When Ni7 Tc1(110) (No. 225) is calculated with r2SCAN, the E_surf is 2.45 J m⁻².

We ran r2SCAN on B2 Mn5 Si1(001) (No. 140) and found that its E_surf is 2.12 J m⁻².

When Ba2 Se3 Zn1(110) (No. 62) is calculated with r²SCAN+rVV10, the E_surf is 0.63 J m⁻².

We ran r2SCAN on α-aluminum(311) and found that its E_surf is 1.12 J m⁻². When Al (fcc, Fm-3m) is measured, the mean surface energy is 1.169 J/m² (polycrystal, ultrasonic measurement).

We ran r2SCAN on Ag1 Al1 Se1 Te1(010) (No. 9) and found that its E_surf is 0.33 J m⁻².

We ran r2SCAN on Ga1 Ni2(10-13) (No. 194) (NSP calculation) and found that its E_surf is 1.89 J m⁻².

We ran r²SCAN+rVV10 on Au4 F5 Li1(121) (No. 79) (remark: perhaps lowered by a distortion) and found that its E_surf is 0.29 J m⁻².

When Zn1 Zr2(102) (No. 139) is calculated with r2SCAN, the E_surf is 1.83 J m⁻².